Computed values

[r²SCAN] RuRb2Cl4Br2 (100) surface (space group No. 139), 7.1 Å film: electron affinity χ = 5.69 eV
[r2SCAN+rVV10] CrAgO3F (space group No. 12), 2D sheet, 2 layers: electron affinity χ = 6.13 eV
[HSE] GdTe2 (space group P4/nmm), (100) surface, 4.4 Å film (remark: doubtful): electron affinity χ = 5.16 eV
[r²SCAN] MnCs2Br6, slab model of the (111) surface, about 12 Å thick (on the ordered crystal's own axes), with Rb for the outermost Cs: electron affinity χ = 5.61 eV